DFT results

Within HSE06, P on Si's site next to a vacancy of N in beta-Si3N4 (space group P63/m) (charge -3, spin 1/2, on the N site with 3 Si at a mean 1.74 Å, about Cs symmetry, nucleus: Si with 4 N at 1.63 to 1.78 Å, 4.07 Å from the atom with the most spin) (remark: its atoms moved far from the named sites; the isotropic part lacks core polarization) is found to have an isotropic part of the ²⁹Si hyperfine tensor of -23.8 MHz and a silicon-29 dipolar hyperfine coupling constant (A∥ − A_iso)/2 of -2.43 MHz.

Within HSE06, Sn on Si's site next to interstitial H in diamond cubic Si (space group Fd-3m) (charge 0, spin 1/2, about C3v symmetry, nucleus: Si with 4 Si at 2.35 to 2.36 Å, 3.95 Å from the atom with the most spin, mean of 3 alike) (remark: this charge is never the stable one; sensitive to the k-mesh; the isotropic part lacks core polarization) is found to have an isotropic part of the ²⁹Si hyperfine tensor of -11.1 MHz and a silicon-29 dipolar hyperfine coupling constant (A∥ − A_iso)/2 of -3.14 MHz.

A vacancy of Si next to interstitial O in 4H-SiC (space group P63mc) (4H polytype, charge +1, spin 1/2, on the hexagonal site of Si, about Cs symmetry, nucleus: Si with 4 C at 1.87 to 1.98 Å, 3.15 Å from the atom with the most spin) was studied in PBEsol on HSE06 geometries (remark: a lower, rearranged state exists; the isotropic part lacks core polarization), where its isotropic part of the ²⁹Si hyperfine tensor equals 2.65 MHz and its silicon-29 dipolar hyperfine coupling constant (A∥ − A_iso)/2 equals -0.39 MHz.

The C–C complex (C_Si–C_O) in quartz (SiO2) (space group P3_221) (charge +1, spin 1/2, about C1 symmetry, nucleus: Si with 4 O at 1.59 to 1.70 Å, 4.01 Å from the atom with the most spin) was studied in DD-PBE0 on HSE06 geometries (remark: the isotropic part lacks core polarization), where its isotropic part of the ²⁹Si hyperfine tensor equals -4.72 MHz and its silicon-29 dipolar hyperfine coupling constant (A∥ − A_iso)/2 equals -0.78 MHz.